Simulation summary

Co₃Ni₂Pt (P4/mmm, no. 123)
functional: PBEsol
DOS within ~0.2 eV of E_F: 1.272 states/eV per atom
spin polarization near the Fermi level: -74.44 %
maximum atom-resolved spin moment: 1.716 Bohr magnetons

TaWNb₂C₄ (Cm, no. 8)
functional: SOGGA11
DOS within ~0.2 eV of E_F: 0.638 states/eV per atom